Calculated properties

thermal ALD of MoSi2 on Mo/Si-terminated tetragonal MoSi2(110) from Mo(CO)6, then SiH4, doses: 10 Pa for 2 s then 100 Pa for 10 s, with 5 s purges by a mean-field microkinetic model on RPBE//rev-vdW-DF2 (worse than guessing on published processes) (remark: this model missed its lab check; growth from the precursor alone may be false; the model has no sink for the precursor's carbon, so any that stays limits growth; no growth of MoSi2; that may be false, as this functional puts deposition too far uphill) → net Mo growth per cycle at 100 °C 0.00 atoms/nm², net Si growth per cycle at 100 °C 0.00 atoms/nm², net Mo growth per cycle at 200 °C 0.00 atoms/nm², net Si growth per cycle at 200 °C 0.00 atoms/nm², net Mo growth per cycle at 300 °C 0.00 atoms/nm², net Si growth per cycle at 300 °C 0.00 atoms/nm²
ABC-type thermal ALD of Mo on Mo(110) (A = Mo(CO)6, B = CH3CH2I, C = H2), doses: 10 Pa for 2 s then 100 Pa for 10 s then 100 Pa for 10 s, with 5 s purges by a mean-field microkinetic model on optB88-vdW//rev-vdW-DF2 (worse than guessing on published processes) (remark: this model missed its lab check; the model has no sink for the precursor's carbon, so any that stays limits growth; saturation is unsure, as dense layers rebuild the surface; unlimited, CVD-like growth from an endless supply of gas, with solid C favoured) → net Mo growth per cycle at 400 °C 6600 atoms/nm²
thermal atomic layer deposition of Mo5Si3 from MoOCl4 followed by SiH3CH3 on the Si-terminated Mo5Si3(110) surface, doses: 10 Pa for 2 s then 100 Pa for 10 s, with 5 s purges by a mean-field microkinetic model on r²SCAN+rVV10//rev-vdW-DF2 (worse than guessing on published processes) (remark: this model missed its lab check; some by-products' volatility is assumed; saturation is unsure, as dense layers rebuild the surface; no growth of Mo5Si3, with solid SiO2 favoured; that may be false, as this functional puts deposition too far uphill) → net Mo growth per cycle at 400 °C 0.00 atoms/nm², net Si growth per cycle at 400 °C 0.00 atoms/nm²